Computed values

[HSE06 ΔSCF on r2SCAN+rVV10 geometries] hydroxylated m-ZrO₂(-111) slab with 4.5 bridge-bonded OH per nm² of surface, S atom (in C6H13S; bonded to C, and to Zr of the surface; accepting an H bond from O) of reacted HexSH (split into C6H13S (on Zr) and H (on O)), 0.75 nm⁻² coverage (remark: its lab check passed, but had no case like this; other products may be lower): core-level S 2p3/2 binding energy (from the vacuum level of the adsorbate-free surface, calibrated to one measured line) = 165.88 eV
[HSE06 ΔSCF on r2SCAN+rVV10 geometries] hydroxylated α-Al₂O₃(0001) (15.3 bridging OH/nm²), S atom (in C2H5S; bonded to C, and to Al of the surface; accepting 2 H bonds from O) of the adsorbed product of the step OH* + EtSH → SEt* + H2O, 0.73 nm⁻² coverage (remark: its lab check passed, but had no case like this; the product may have lower forms): core-level S 2p3/2 binding energy (from the vacuum level of the adsorbate-free surface, calibrated to one measured line) = 165.31 eV